NbSi2 (niobium disilicide) (No. 180), Si vacancy defect (Vac_Si) by RPBE + dilute-defect thermodynamics (remark: the same calculation in r2SCAN missed its lab check on diffusion in compounds) -> apparent defect formation energy at 300 °C, stoichiometric composition 2.21 eV, Arrhenius formation energy at 300 °C in Nb-rich material (0.2 at.% excess Nb) 1.13 eV, Arrhenius formation energy at 300 °C in Si-rich material (0.2 at.% excess Si) 3.24 eV
CsCl-type ruthenium monosilicide (No. 221), after r2SCAN structural relaxation by LAK -> ρλ at constant λ 17.3 ×10⁻¹⁶ Ω m²
aqueous [Ge(C6H5O7)(OH)2(H2O)]⁻, octahedral, singlet, ligand bound by 1 alcohol O and 2 carboxyl O, protonated at carboxyl O; ligand, in any protonation state: citrate by ωB97M-V/SMD//B3LYP-D4 with no outer waters -> HOMO level -9.955 eV, LUMO energy level (E_LUMO, potentially a diffuse state) 0.695 eV, continuum solvation free energy ΔG_solv -305.0 kJ/mol, molecular dipole moment referenced to the center of mass 9.49 D
bare Ru(0001), reaction Hf(NMe2)4 → Hf(NMe2)3* + NMe2* (Hf(NMe2)4 = tetrakis(dimethylamido)hafnium) at a full inhibitor layer of diethyl sulfide (bound by Et2S → C2H5S* + C2H5*; 2.5 per nm²), less one molecule per cell,, 1.57 nm² cell, gas at 10 Pa by transition-state theory on r2SCAN+rVV10 (remark: not checked against measurements; the inhibitors move aside, over an unknown barrier; the product can fall back, so it assumes a further step that takes 1 s; the top may be a constrained point on the way into the layer; with estimated vibrations) -> log10 of the net rate per site in s⁻¹ at 150 °C, for this reaction in the absence of competing ones -4.4, log10 of the net rate per site in s⁻¹ at 250 °C, for this reaction in the absence of competing ones -7.4, log10 of the net rate per site in s⁻¹ at 350 °C, for this reaction in the absence of competing ones -9.4
6-atom Ta cluster on the Mo(110) surface, without surface reaction by GGA-PBEsol (remark: the same calculation in r2SCAN+rVV10 missed its lab check) -> energy of the heaped or upright form less the flat-lying form 1.31 eV
clean TiN(100), reaction [C4H7O]* + Ru(chd)(CO)3 → [C4H7O]Ru(chd)(CO)2* + CO (Ru(chd)(CO)3 = tricarbonyl(1,3-cyclohexadiene)ruthenium) at a full inhibitor layer of butanal (bound by butanal → C4H7O* + ½ H2; 5.6 per nm²), less one molecule per cell,, surface cell area 1.78 nm², p = 10 Pa by transition-state theory on optB88-vdW//r2SCAN+rVV10 (remark: not checked against measurements; its electronic state is in doubt; with estimated vibrations) -> log10 of the net rate per site in s⁻¹ at 150 °C, for this reaction in the absence of competing ones -24.3, log10 of the net rate per site in s⁻¹ at 250 °C, for this reaction in the absence of competing ones -20.2, log10 of the net rate per site in s⁻¹ at 350 °C, for this reaction in the absence of competing ones -17.4
germanium-I, C at an interstitial site (C_i), net magnetization 1 μB (q = +1), 0 μB (q = 0) by HSE (remark: the spin is unsure) -> (0/+1) donor level above the valence band 0.30 eV, (0/+1) donor level below the conduction band 0.49 eV
amorphous In-Zn-O with In:Zn = 1:3, O atom (bonded to 1 In and 3 Zn; 3.09 Å from the defect) at interstitial H (charge -1; as H on metal; nearest metals Zn at 1.7 Å, Zn at 1.7 Å, Zn at 2.6 Å, Zn at 2.6 Å and Zn at 2.7 Å) by LAK on r2SCAN geometries (remark: such values missed their lab check; a learned potential made the glass; usually not the lowest form at this charge) -> C_Q (e²qQ/h) of ¹⁷O -1.65 MHz
fluorine-passivated β-Ga2O3(010) with 11.6 fluorine atoms per nm², ligand transfer F* + HI → I* + HF, which hands I to a top Ga atom (originally bonded to 3 F and 2 O), 1.37 nm² supercell by ωB97M-V//r2SCAN+rVV10 (remark: not checked against measurements; the ligand ends on another atom; the surface is metastable, as it has a lower form) -> energy change of reaction, separated reactants to products after desorption -0.60 eV, reaction energy of the product desorption step 0.69 eV
polar orthorhombic (Pca21) HfO2 with La on 6.25% of the cation sites and Ta on 6.25% of the cation sites, (001) film at -2% biaxial strain, one quasi-random Hf28La2Ta2O64 cell by r2SCAN+rVV10 -> unit-cell volume per cation site 32.88 Å^3, mean polar shift of the anions from ideal fluorite positions 0.293 Å, mean in-plane stress (tensile positive) -9.8 GPa
bare α-Al2O3(0001), Hf atom (in Cl3Hf; bonded to 3 Cl, and to 3 O of the surface) of the adsorbed product of the step HfCl4 → HfCl3* + Cl*, coverage 0.73 per nm² by PBEsol ΔSCF on r2SCAN+rVV10 geometries (remark: its lab check passed, but had no case like this; its calibration, in a metal, may not carry over; the product may have lower forms; less sure for a transition metal in a compound) -> E_B(Hf 4f7/2) (adsorbate-free surface E_vac = 0, calibrated to one experimental line) 22.01 eV
clean NiAl(110), surface Ni atom (bonded to H, 6 Al and 4 Ni; 0.2 Å below the adsorbate-free surface's top heavy atom; one of 2 alike) beside reacted HI (split into I (on Al and Ni) and H (on Ni)), 1.08 nm⁻² coverage by r2SCAN+rVV10 (remark: other products may be lower) -> d(Ni–H) 1.69 Å, Ni-Al bond length (min) 2.41 Å, maximum Ni–Al bond length 2.53 Å, min. Ni-Ni bond distance 2.72 Å, maximum Ni–Ni bond length 2.91 Å